We ran PBEsol on ordered Sr0.25Ca0.75Po in Pm-3m and found that its mh* (harmonic average over directions) is 0.214 m₀, its modulus of rigidity (Hill average) is 20.85 GPa, its VRH-averaged elastic modulus E is 52.15 GPa, its C11 is 81.39 GPa and its C12 is 11.56 GPa.

When Hf3ZrS5Se3 in P3m1 is calculated with TM (remark: doubtful: the gap is so narrow that the bands may be inverted), the mh* (harmonic average over directions) is 0.266 m₀.

When ScAg3As2O8 in C2/m (+2.4% biaxial strain in the (100) plane, other dimensions held) is calculated with PBEsol (remark: doubtful), the mh* (harmonic average over directions) is 3.231 m₀.

We ran PBEsol on Ag5S2Cl in C2/m and found that its mh* (harmonic average over directions) is 0.668 m₀.